According to DFT (PBEsol), trigonal Al1 Co1 Ni1 [P3m1] ((10-10)-plane biaxial strain: -1.5%) has a lattice constant c of 5.757 Å, a calculated density of 7.138 g/cm³, a mean nearest-neighbor separation of 2.428 Å, a distance from cobalt to the closest atom in its first coordination shell of 2.425 Å, a maximum distance from Co to its first-shell neighbors of 2.617 Å and a relative change in the (10-10) interplanar spacing of 1.353 %.

At the LDA (VWN) level, orthorhombic Ag1 Co1 Pt1 Ru1 [Pmmm] (at 4.5 GPa) shows a net magnetization of 0.6 Bohr magnetons per atom.

At the r2SCAN meta-GGA level, AlBN2 [C2/m] (remark: doubtful: it includes the strain energy of another functional's geometry) shows a formation energy from the elements of -0.9 eV per atom.

At the HSE06+D3(BJ) level, a two-dimensional (2D) nanosheet of Ge1 O4 Sn1 shows a calculated minimum direct band gap of 4.613 eV.